Simulation summary

Calculations on Pt(111) on TeO2(101) (paratellurite structure) with r²SCAN+rVV10 with HSE06 band edges yield a φBn of 2.14 eV.

With r²SCAN+rVV10, we obtain for ThNi2(10-10) [P6/mmm]/InGaP2(100) [P-4m2] [zincblende (110)] (remark: this method failed a lab check: work of separation) a work of separation of 3.59 J m⁻².

Calculations on Mo2N(001) [I41/amd]/FeGa3(001) [P42/mnm] with r²SCAN+rVV10 yield a minimum interfacial distance of 2.04 Å and an interface dipole Δ of -0.27 eV.

With r²SCAN with HSE06 band edges, we obtain for CdSe(10-10) contacted by CuTe (remark: this method failed its lab check) a φBn of 0.44 eV and a φBp of 0.97 eV.

Calculations on Pt3Ga on GaN(0001) with DFT (r2SCAN) yield an interfacial energy σ of 0.79 J m⁻².

Calculations on Immm Ti3B4(001) on Pnma GeSe(100) with r²SCAN+rVV10 (remark: this method failed a lab check: work of separation) yield a work of separation of 1.97 J m⁻².

Calculations on Im-3m Nb(100) on Fm-3m Cs2ZrCl6(100) with r²SCAN+rVV10 yield a minimum interfacial distance of 2.73 Å and an interface dipole Δ of 1.49 eV.

Calculations on a-Y0.9Ge0.1O1.55 on a GaN substrate with DFT (r2SCAN) (remark: a learned potential made the glass) yield a ρ (insulator) of 4.911 g/cm3 and an insulator ε∞ of 3.689.